According to EAM (force field), the (001) facet of Pt4Ag (C2/m) (12.0 Å thick layer) has a surface energy of 2.85 J/m2.